First-principles data

## Na2BrI (space group R-3m)
HSE06 hybrid DFT results
volume: 30.2 Å³ per atom

## Sb4TeSe3Cl4 (space group P3m1, no. 156)
DFT-LDA results
harmonic mean of the directional hole effective masses: 0.489 m_e

## Mg4Ge3Se5Te2 (space group R3m, no. 160), ε_biax = -2% in the (0001) plane
mBEEF results
calculated band gap: 0.67 eV

## Co2NiPd (space group P2_1/m, no. 11)
PET-OMat-S (machine-learned potential) results
volume: 12.1 Å³ per atom

## HfFe4Zr (space group F-43m), +1% uniaxial strain along [001]
HSE06 hybrid DFT results
density of states N(E) averaged over approximately E_F ± 0.2 eV: 0.374 states/eV per atom
degree of spin polarisation around E_F: 22.08 %
largest local magnetic moment (spin contribution): 2.768 μ_B

## MnAu2Sn (space group Fm-3m, no. 225), +1.5% strain applied along the [111] axis
GGA-PBEsol results
atomic orbital magnetic moment (most magnetic element): -0.006 μ_B
elastic strain energy: 0.791 meV/atom
uniaxial stress (tension positive): 0.989 GPa

## BaAt2 (space group P-3m1, no. 164)
DD-RSH-CAM results
calculated E_g^dir: 4.882 eV

## BaSrMnZn2As2O2 (space group I4mm, no. 107), ε_biax = -0.5% in the (001) plane
PBEsol+DMFT results
largest local d moment surviving at long times in the paramagnet: 4.662 μ_B
largest instantaneous d-electron local moment: 4.695 μ_B